First-principles data

crystal; theory; result
Sr3GeO(010) (Pnma) covered by PbTe(100) (Fm-3m); r²SCAN+rVV10; "work of separation W_sep 0.919 J/m^2; shortest nearest-neighbour distance across the interface 2.24 Å; interfacial dipole 1.69 eV"
Gd2BiO2(001) (I4/mmm) covered by V3Si(110) (Pm-3n); r²SCAN+rVV10; "work of separation W_sep 3.56 J/m^2; shortest nearest-neighbour distance across the interface 2.72 Å; work function of V3Si minus that of Gd2BiO2 -1.10 eV"
Ni3Sn4(001) (C2/m) covered by ThP(100) (Fm-3m), fit 2; r²SCAN+rVV10; "work of separation W_sep 1.90 J/m^2; shortest nearest-neighbour distance across the interface 2.31 Å; work function of ThP minus that of Ni3Sn4 -1.55 eV"
Ge(100) (Fd-3m) covered by Pr2O2S(01-11) (P-3m1), fit 2; r²SCAN+rVV10; "work of separation W_sep 0.867 J/m^2; shortest nearest-neighbour distance across the interface 2.05 Å; interfacial dipole -1.89 eV"
TiN(100) (Fm-3m) covered by HfH2(101) (I4/mmm); r²SCAN+rVV10; "work of separation W_sep 2.19 J/m^2; shortest nearest-neighbour distance across the interface 1.99 Å; work function of HfH2 minus that of TiN 0.810 eV"
Ba5Sb4(100) (Cmce) covered by Ca4Al6O13(100) (I-43m); r²SCAN+rVV10; "work of separation W_sep 0.980 J/m^2; shortest nearest-neighbour distance across the interface 2.51 Å; interfacial dipole -1.10 eV"
P-4m2 HgCdTe2(001) [zincblende (100)] on C2/c Y2SiO5(10-1); r²SCAN+rVV10; "work of separation W_sep 0.434 J/m^2; shortest nearest-neighbour distance across the interface 2.53 Å; interfacial dipole -0.576 eV"
TiN(001) coating on Sn-ended Zr2SnC(0001) (211 MAX structure); r²SCAN+rVV10; "work of separation W_sep 1.87 J/m^2; W_ad (capped at 2γ_metal) 1.87 J/m^2; contact angle 87.3 deg; interlayer distance at the interface 2.92 Å"
Rb2S5(001) (P212121) covered by ZnF2(110) (P42/mnm); r²SCAN+rVV10; "work of separation W_sep 0.658 J/m^2; shortest nearest-neighbour distance across the interface 2.43 Å; interfacial dipole 2.17 eV"
Al2O3(11-23) (R-3c) covered by BiGaO3(001) (Pcca), fit 2; r²SCAN+rVV10; "work of separation W_sep 1.56 J/m^2; shortest nearest-neighbour distance across the interface 1.74 Å; interfacial dipole 0.803 eV"
CoSi2(111) (Fm-3m) covered by Ti2AlN(0001) (P63/mmc); r²SCAN+rVV10; "work of separation W_sep 4.76 J/m^2; shortest nearest-neighbour distance across the interface 2.39 Å; work function of Ti2AlN minus that of CoSi2 -0.245 eV"
Ru2Si(001) (Pnma) covered by Sb(01-15) (R-3m), fit 3; r²SCAN+rVV10; "work of separation W_sep 2.03 J/m^2; shortest nearest-neighbour distance across the interface 2.54 Å; work function of Sb minus that of Ru2Si -0.539 eV"